Simulation summary

crystal  system  theory  remark  forward barrier from the local minimum just before the transition state [eV]  reverse barrier from the local minimum just after the transition state [eV]
the reaction NH* + O* → OH* + N* on Rh(111)  -  non-spin-polarized r2SCAN+rVV10//rev-vdW-DF2 in VASP  the same calculation in rev-vdW-DF2 missed its lab check; these minima needn't be the lowest  1.459  1.027
the reaction HN(CH3)2* → N(CH3)2* + H* on hexagonal MoSi2(10-11)  -  non-spin-polarized r2SCAN+rVV10//rev-vdW-DF2 in VASP  the same calculation in rev-vdW-DF2 missed its lab check; these minima needn't be the lowest  0.488  0.720
the reaction CCHN* → CHC* + N* on NiAl(110)  -  non-spin-polarized r2SCAN+rVV10//rev-vdW-DF2  the same calculation in rev-vdW-DF2 missed its lab check; these minima needn't be the lowest  1.311  1.105
cleavage of SiH₃N(CH₃)₂ adsorbed on ScSi(010) into N(CH₃)₂ and SiH₃ surface species  -  non-spin-polarized r2SCAN+rVV10//rev-vdW-DF2 in VASP  the same calculation in rev-vdW-DF2 missed its lab check; these minima needn't be the lowest  0.215  0.406
reaction SiBrCl* → SiBr* + Cl* on C49-TiSi2(021)  -  non-spin-polarized r2SCAN+rVV10//rev-vdW-DF2 in VASP  the same calculation in rev-vdW-DF2 missed its lab check; these minima needn't be the lowest  0.029  1.289
the reaction CH2C* → CHC* + H* on NiSi2(111)  -  non-spin-polarized r2SCAN+rVV10//rev-vdW-DF2 in VASP  the same calculation in rev-vdW-DF2 missed its lab check; these minima needn't be the lowest  1.039  0.826
reaction CH₃CHCH₂* → CH₂CHCH₂* + H* on CoSi₂(110)  -  non-spin-polarized r2SCAN+rVV10//rev-vdW-DF2 in VASP  the same calculation in rev-vdW-DF2 missed its lab check; these minima needn't be the lowest  0.114  0.221
dissociation step *CCHCO → *CHC + *CO on the (110) facet of Mo  -  non-spin-polarized r2SCAN+rVV10//rev-vdW-DF2  the same calculation in rev-vdW-DF2 missed its lab check; these minima needn't be the lowest  0.746  1.050
surface reaction CH₃CHCHC_ads → CH₂CHCHC_ads + H_ads on single-crystal Ir(211)  -  non-spin-polarized r2SCAN+rVV10//rev-vdW-DF2  the same calculation in rev-vdW-DF2 missed its lab check; these minima needn't be the lowest  0.435  0.874
the reaction cyclo[C(CH3)CH2CH2CH2CH2]* → cyclo[C(CH3)CH2CH2CH2CH]* + H* on Al3Sc(111)  -  non-spin-polarized r2SCAN+rVV10//rev-vdW-DF2 in VASP  the same calculation in rev-vdW-DF2 missed its lab check; these minima needn't be the lowest  0.557  0.686
reaction cyclo[CH(SiCl2)CHCHCHCH]* → (Cp)* + SiCl2* on ZrSi2(021)  -  non-spin-polarized r2SCAN+rVV10//rev-vdW-DF2 in VASP  the same calculation in rev-vdW-DF2 missed its lab check; these minima needn't be the lowest  0.006  0.298
dissociation step *SiH₂CH₃ → *CH₃ + *SiH₂ on the (0001) facet of Ru  -  non-spin-polarized r2SCAN+rVV10//rev-vdW-DF2 in VASP  the same calculation in rev-vdW-DF2 missed its lab check; these minima needn't be the lowest  0.253  0.425
the reaction MoCl2* → MoCl* + Cl* on Mo3Si(110)  -  non-spin-polarized r2SCAN+rVV10//rev-vdW-DF2  the same calculation in rev-vdW-DF2 missed its lab check; these minima needn't be the lowest  0.082  0.164
reaction SiH₃F* → SiH₂F* + H* on NbSi₂(10-12)  -  non-spin-polarized r2SCAN+rVV10//rev-vdW-DF2  the same calculation in rev-vdW-DF2 missed its lab check; these minima needn't be the lowest  0.061  0.312
the reaction CH3C(CH3)C(CH3)CH3* → CH3C(CH2)C(CH3)CH3* + H* on RuAl(100)  -  non-spin-polarized r2SCAN+rVV10//rev-vdW-DF2  the same calculation in rev-vdW-DF2 missed its lab check; these minima needn't be the lowest  1.055  1.502
reaction CH₃CCH* → CH₃CC* + H* on CoSi(100)  -  non-spin-polarized r2SCAN+rVV10//rev-vdW-DF2  the same calculation in rev-vdW-DF2 missed its lab check; these minima needn't be the lowest  0.565  0.111
the reaction CH3NH* → CH3N* + H* on ε-TaN(10-11)  -  non-spin-polarized r2SCAN+rVV10//rev-vdW-DF2  the same calculation in rev-vdW-DF2 missed its lab check; these minima needn't be the lowest  0.722  0.772
reaction SiHCl* → SiH* + Cl* on MnP-type RhSi(011)  -  non-spin-polarized r2SCAN+rVV10//rev-vdW-DF2  the same calculation in rev-vdW-DF2 missed its lab check; these minima needn't be the lowest  0.343  0.475
dissociation step *SiCl₂(CH₃)₂ → *SiCl₂CH₃ + *CH₃ on the (110) facet of W  -  non-spin-polarized r2SCAN+rVV10//rev-vdW-DF2 in VASP  the same calculation in rev-vdW-DF2 missed its lab check; these minima needn't be the lowest  0.578  1.382
reaction NH* + O* → OH* + N* on NiSi(111)  -  non-spin-polarized r2SCAN+rVV10//rev-vdW-DF2  the same calculation in rev-vdW-DF2 missed its lab check; these minima needn't be the lowest  0.126  0.299
reaction Ir(acac)* + H* → Ir* + Hacac* on IrSi(011)  Hacac: acetylacetone (enol), acac: acetylacetonate  non-spin-polarized r2SCAN+rVV10//rev-vdW-DF2  the same calculation in rev-vdW-DF2 missed its lab check; these minima needn't be the lowest  1.023  0.254
reaction SiFI* → SiF* + I* on tetragonal WSi2(112)  -  non-spin-polarized r2SCAN+rVV10//rev-vdW-DF2 in VASP  the same calculation in rev-vdW-DF2 missed its lab check; these minima needn't be the lowest  0.038  0.370
reaction H2O* + I* → HI* + OH* on RhAl(110)  -  non-spin-polarized r2SCAN+rVV10//rev-vdW-DF2 in VASP  the same calculation in rev-vdW-DF2 missed its lab check; these minima needn't be the lowest  1.335  0.018
the reaction chd* → cyclo[CH2CHCHCHCHCH]* + H* on TiN(100)  chd: 1,3-cyclohexadiene  non-spin-polarized r2SCAN+rVV10//rev-vdW-DF2  the same calculation in rev-vdW-DF2 missed its lab check; these minima needn't be the lowest  1.039  0.346
reaction RuH2(PF3)* → RuH(PF3)* + H* on CsCl-type RuSi(110)  -  non-spin-polarized r2SCAN+rVV10//rev-vdW-DF2 in VASP  the same calculation in rev-vdW-DF2 missed its lab check; these minima needn't be the lowest  -0.008  0.283
reaction HI* + O* → OH* + I* on δ-Ni2Si(100)  -  non-spin-polarized r2SCAN+rVV10//rev-vdW-DF2 in VASP  the same calculation in rev-vdW-DF2 missed its lab check; these minima needn't be the lowest  0.064  1.017
the reaction CH2CHCH2* + O* → CH2CCH2* + OH* on Cu(111)  -  non-spin-polarized r2SCAN+rVV10//rev-vdW-DF2 in VASP  the same calculation in rev-vdW-DF2 missed its lab check; these minima needn't be the lowest  1.209  0.590
reaction cyclo[CH2CH2CH2CH2CH2CH2CHCH]* → cyclo[CH2CH2CH2CHCH2CH2CHCH]* + H* on IrAl(110)  -  non-spin-polarized r2SCAN+rVV10//rev-vdW-DF2  the same calculation in rev-vdW-DF2 missed its lab check; these minima needn't be the lowest  0.764  0.328
reaction H₂O* → OH* + H* on Mo₅Si₃(110)  -  non-spin-polarized r2SCAN+rVV10//rev-vdW-DF2  the same calculation in rev-vdW-DF2 missed its lab check; these minima needn't be the lowest  0.560  0.885
cleavage of SiH₂CH₃ adsorbed on TiSi(210) into CH₃ and SiH₂ surface species  -  non-spin-polarized r2SCAN+rVV10//rev-vdW-DF2 in VASP  the same calculation in rev-vdW-DF2 missed its lab check; these minima needn't be the lowest  1.025  0.325
reaction Al(Me-amd)(CH3)2* → Al(Me-amd)(CH3)* + CH3* on CoAl(110)  Me-amd: N,N'-dimethylacetamidinate  non-spin-polarized r2SCAN+rVV10//rev-vdW-DF2 in VASP  the same calculation in rev-vdW-DF2 missed its lab check; these minima needn't be the lowest  0.386  0.654
the reaction CNH2* → CNH* + H* on β-Mo2N(001)  -  non-spin-polarized r2SCAN+rVV10//rev-vdW-DF2  the same calculation in rev-vdW-DF2 missed its lab check; these minima needn't be the lowest  1.360  1.165